Calculated properties

Compound; Functional; Remark; Energy of formation from CH4(g), NH3(g) and H2(g) [eV]
CH3N(C)CH2CH2N(CH3)CH3* on Al/Ni-terminated NiAl(110); r2SCAN+rVV10//rev-vdW-DF2; the same calculation in rev-vdW-DF2 missed its lab check; 6.44